Calculated properties

Q: What does HSE06 + spin-orbit coupling give for the Al0.0625Ga0.9375As0.1875Sb0.8125/Al0.375Ga0.625Sb heterojunction (substrate: InAs(001))?
A: The conduction band offset (Al0.375Ga0.625Sb relative to Al0.0625Ga0.9375As0.1875Sb0.8125) is 0.498 eV, the valence band offset (Al0.0625Ga0.9375As0.1875Sb0.8125 relative to Al0.375Ga0.625Sb) is 0.066 eV, the theoretical bandgap of Al0.0625Ga0.9375As0.1875Sb0.8125 is 0.500 eV and the theoretical bandgap of Al0.375Ga0.625Sb is 1.064 eV.

Task: estimate the a dielectric-dependent hybrid + spin-orbit coupling result for the SrTiO3/La0.5Y0.5Al0.25In0.75O3 heterojunction (substrate: SrTiO3(001)) (remark: this method failed a lab check: barrier for electrons).
Answer: conduction band offset (La0.5Y0.5Al0.25In0.75O3 relative to SrTiO3) 1.947 eV

Q: What does a dielectric-dependent hybrid + spin-orbit coupling give for the AgTaO3/Ba0.5Sr0.5TiO3 heterojunction (substrate: GdScO3(001)) (remark: this method failed a lab check: barrier for electrons)?
A: The conduction band offset (Ba0.5Sr0.5TiO3 relative to AgTaO3) is -0.274 eV.

Q: What does HSE06 + spin-orbit coupling give for the In0.75Ga0.25As0.1875P0.8125/In0.75Al0.25P heterojunction (substrate: In0.5Ga0.5P(001))?
A: The conduction band offset (In0.75Al0.25P relative to In0.75Ga0.25As0.1875P0.8125) is 0.349 eV, the valence band offset (In0.75Ga0.25As0.1875P0.8125 relative to In0.75Al0.25P) is 0.279 eV, the theoretical bandgap of In0.75Ga0.25As0.1875P0.8125 is 1.373 eV and the theoretical bandgap of In0.75Al0.25P is 2.002 eV.

Q: What does HSE06 + spin-orbit coupling give for the In0.125Al0.875As0.0625Sb0.9375/Al0.0625Ga0.9375Sb heterojunction (substrate: GaSb(001))?
A: The conduction band offset (Al0.0625Ga0.9375Sb relative to In0.125Al0.875As0.0625Sb0.9375) is -0.403 eV, the valence band offset (In0.125Al0.875As0.0625Sb0.9375 relative to Al0.0625Ga0.9375Sb) is -0.353 eV, the theoretical bandgap of In0.125Al0.875As0.0625Sb0.9375 is 1.396 eV and the theoretical bandgap of Al0.0625Ga0.9375Sb is 0.640 eV.

Q: What does HSE06 + spin-orbit coupling give for the InAs/InAs0.75P0.25 heterojunction (substrate: InAs(110))?
A: The conduction band offset (InAs0.75P0.25 relative to InAs) is 0.071 eV, the valence band offset (InAs relative to InAs0.75P0.25) is 0.071 eV, the theoretical bandgap of InAs is 0.300 eV and the theoretical bandgap of InAs0.75P0.25 is 0.442 eV.

Q: What does a dielectric-dependent hybrid + spin-orbit coupling give for the LaAl0.75Lu0.25O3/KTa0.75Nb0.25O3 heterojunction (substrate: LaAl0.75Lu0.25O3(001)) (remark: this method failed a lab check: barrier for electrons)?
A: The conduction band offset (KTa0.75Nb0.25O3 relative to LaAl0.75Lu0.25O3) is -2.794 eV.

Q: What does a dielectric-dependent hybrid + spin-orbit coupling give for the Ca0.5Pb0.5SnO3/Ba0.5Ca0.5Hf0.5Ti0.5O3 heterojunction (substrate: Ba0.5Ca0.5Hf0.5Ti0.5O3(001)) (remark: this method failed a lab check: barrier for electrons)?
A: The conduction band offset (Ba0.5Ca0.5Hf0.5Ti0.5O3 relative to Ca0.5Pb0.5SnO3) is 0.193 eV.

Q: What does HSE06 + spin-orbit coupling give for the In0.1875Al0.8125As0.5P0.5/Al0.1875Ga0.8125As heterojunction (substrate: GaAs(001))?
A: The conduction band offset (Al0.1875Ga0.8125As relative to In0.1875Al0.8125As0.5P0.5) is 0.096 eV, the valence band offset (In0.1875Al0.8125As0.5P0.5 relative to Al0.1875Ga0.8125As) is -0.582 eV, the theoretical bandgap of In0.1875Al0.8125As0.5P0.5 is 2.020 eV and the theoretical bandgap of Al0.1875Ga0.8125As is 1.534 eV.

Q: What does a dielectric-dependent hybrid + spin-orbit coupling give for the β-In0.25Ga1.75O3/β-Al0.25In0.25Ga1.5O3 heterojunction (substrate: β-Al0.25In0.25Ga1.5O3(001))?
A: The conduction band offset (β-Al0.25In0.25Ga1.5O3 relative to β-In0.25Ga1.75O3) is 0.160 eV, the theoretical bandgap of β-In0.25Ga1.75O3 is 4.781 eV and the theoretical bandgap of β-Al0.25In0.25Ga1.5O3 is 4.929 eV.

Q: What does HSE06 + spin-orbit coupling give for the GaAs0.3125P0.6875/In0.4375Al0.125Ga0.4375P heterojunction (substrate: In0.4375Ga0.5625P(001))?
A: The conduction band offset (In0.4375Al0.125Ga0.4375P relative to GaAs0.3125P0.6875) is 0.120 eV, the valence band offset (GaAs0.3125P0.6875 relative to In0.4375Al0.125Ga0.4375P) is 0.332 eV, the theoretical bandgap of GaAs0.3125P0.6875 is 1.712 eV and the theoretical bandgap of In0.4375Al0.125Ga0.4375P is 2.165 eV.

Task: estimate the a dielectric-dependent hybrid + spin-orbit coupling result for the NaSbO3/BiAl0.75Ga0.25O3 heterojunction (substrate: BiAl0.75Ga0.25O3(001)) (remark: this method failed a lab check: barrier for electrons).
Answer: conduction band offset (BiAl0.75Ga0.25O3 relative to NaSbO3) 0.954 eV